First-principles data

We ran ωB97M-V/SMD//B3LYP-D4 on the wet-etch reaction in which liquid water breaks the Si-Si bond of silicon modeled as a Si(OH)3-Si(SiH3)3 cluster (associative route in pure H₂O, 3 explicit waters in addition to the reactants) (remark: this method missed its lab check) and found that its electronic energy of the entrance-channel complex relative to the separated-reactant asymptote is -51.1 kJ/mol, its electronic energy of TS1 (Si–O bond formation) relative to the isolated reactants is -5.2 kJ/mol, its first-intermediate (adduct) electronic energy relative to the free reactants is -7.8 kJ/mol, its electronic energy of transition state 2 with respect to the isolated reactants, Si-Si cleavage and H transfer is 23.8 kJ/mol, its electronic energy of IM2 (bond cleaved, new group attached to the centre) with respect to the isolated reactants is -16.2 kJ/mol and its relative electronic energy of TS3 (transfer of 2 H, separated reactants = 0) is 11.2 kJ/mol.
When the reaction Ti(C6H6)* → Ti(cyclo[CCHCHCHCHCH])* + H* on Si/Ti-terminated C54-TiSi2(131) (axes a < b < c) is calculated with r2SCAN+rVV10//rev-vdW-DF2 (remark: this method puts whole depositions too far uphill), the energy of reaction with all species adsorbed separately is 0.31 eV.